clinopyroxene magnesium metagermanate, substitutional Cd impurity at the Mg site (Cd_Mg) (site 1 of 2), substituted fraction x = 1/8 by HSE06 -> a-axis lattice constant 9.697 Å, b 9.083 Å, c-axis length 5.200 Å, average bond length at the dopant site (6 nearest neighbors) 2.251 Å, change in average atomic volume 2.812 %
AlMoWTi (space group F-43m, No. 216) by rev-vdW-DF2 (remark: doubtful: it includes the strain energy of another functional's geometry) -> E_f -0.11 eV/atom